First-principles data

Sn diffusion along the Rh(111)/Ti-terminated TiN(111) coincidence interface, 16:13 heterointerface supercell, azimuthal angle 13.9°, misfit strain of -0.4% and -0.4% accommodated in TiN by r2SCAN meta-GGA (remark: this method missed its lab check; an idealized interface; metastable, as the host can rebuild around the defect) -> energy of substitutional Sn paired with an Rh-site vacancy, relative to the lowest-energy Sn state there 1.20 eV